Computed values

We ran HSE06 with spin–orbit coupling on electrons in NaGaO2 [Pna21] and found that its thermoelectric power at 900 K and a carrier density of 1e+18 cm⁻³ is -511 μV K⁻¹, its thermoelectric power at 900 K and a carrier density of 1e+19 cm⁻³ is -315 μV K⁻¹ and its thermoelectric power at 900 K and a carrier density of 1e+20 cm⁻³ is -138 μV K⁻¹.
When Na2AgSb [Cmcm] (at 300 K) is calculated with r2SCAN+rVV10, the cubic anharmonic force as a percentage of the harmonic force at classical thermal displacements is 26, the 4ph percentage of the scattering rate of heat-carrying modes is 13 and the percentage of lattice thermal conductivity from wave-like tunnelling is 8.
When tungsten(VI) oxide [Pbcm] is calculated with r2SCAN (remark: has imaginary modes; without LO-TO splitting), the top zone-centre optical mode is 1055 cm^-1.
When CuSeO4 [P21/m] is calculated with r2SCAN (remark: without LO-TO splitting), the top zone-centre optical mode is 887 cm^-1.
When MnAsS4 [C2/m] (at 600 K) is calculated with r2SCAN+rVV10, the frequency at which the normalised accumulated lattice thermal conductivity reaches 50% is 72 cm^-1 and the frequency at which the normalised accumulated lattice thermal conductivity reaches 90% is 159 cm^-1.
We ran r2SCAN with spin–orbit coupling on electrons in the conduction band of K₃Na₂LiTeO₆ [Cc] and found that its thermoelectric power at 600 K and a carrier density of 1e+18 cm⁻³ is -486 μV K⁻¹, its thermoelectric power at 600 K and a carrier density of 1e+19 cm⁻³ is -290 μV K⁻¹ and its thermoelectric power at 600 K and a carrier density of 1e+20 cm⁻³ is -119 μV K⁻¹.
We ran r2SCAN with spin–orbit coupling on holes in Ba₃Si₆O₉N₄ [P3] (remark: The holes are so heavy that they may hop rather than move in bands, which the calculation assumes) and found that its thermoelectric power at 600 K and a carrier density of 1e+18 cm⁻³ is 784 μV K⁻¹, its thermoelectric power at 600 K and a carrier density of 1e+19 cm⁻³ is 585 μV K⁻¹, its thermoelectric power at 600 K and a carrier density of 1e+20 cm⁻³ is 386 μV K⁻¹ and its thermoelectric power at 600 K and a carrier density of 1e+21 cm⁻³ is 183 μV K⁻¹.
We ran r2SCAN+rVV10 on AgMgInSe3 [Cm] and found that its phonon cutoff frequency is 322 cm^-1, its frequency of the uppermost LO branch as q → 0 is 322 cm^-1, its average phonon frequency is 146 cm^-1, its TD derived from the average phonon frequency is 279 K, its widest phononic band gap is 25 cm^-1 and its zero-point energy is 27.1 meV per atom.